crystal; case; theory; remark; log10 of the fractional coverage of physisorbed or chemisorbed intact molecules in equilibrium with the gas at 250 °C, not counting reactions
a-SiO₂ with an OH site density of 4.1 sites/nm²; bis(tert-butylimido)bis(dimethylamido)molybdenum adsorbed, 1.45 nm² cell, gas at 10 Pa; transition-state theory on ωB97M-V//r2SCAN+rVV10; "not checked against measurements; one patch of a glass that a learned potential made; the slab has a lower form"; -5.4